Calculations on SF4 on clean Si(100)-p(2×2) with buckled dimers (molecular adsorption, coverage 0.85 nm⁻²) with RPBE-D3//r2SCAN+rVV10 (remark: the same calculation in r2SCAN+rVV10 missed its lab check; at best metastable, as a reacted form is lower in r2SCAN+rVV10) yield an adsorption energy E_ads (negative = exothermic) of -0.37 eV. With rev-vdW-DF2, we obtain for H2S on W(110) precovered with 0.5 ML O in threefold hollow sites, (2×1) cell (molecular adsorption, coverage 0.88 nm⁻²) (remark: not checked against measurements; at best metastable, as a reacted form is lower in r2SCAN+rVV10) an adsorption energy E_ads (negative = exothermic) of -0.71 eV.